Simulation summary

1. BaSi2-type barium digermanide, K substitutional on Ba (9-fold site), 1 in 16: r2SCAN+D3(BJ) substitution energy 2.0 eV
2. Ni₃Zn₄ (space group P6₃/m, hexagonal), Au substitutional on Zn (next to 9 Ni and 3 Zn), 1 in 16: PET-OMat-S (machine-learned potential) substitution energy 0.4 eV